Computed values

BaZnGa2 (Cmcm)
functional: PET-OMAD-S (machine-learned potential)
remark: without LO-TO splitting
highest Γ-point phonon frequency: 195 cm^-1

HfTa6P4 (P-6m2)
functional: MACE-MPA-0 (machine-learned potential)
remark: without LO-TO splitting
highest Γ-point phonon frequency: 433 cm^-1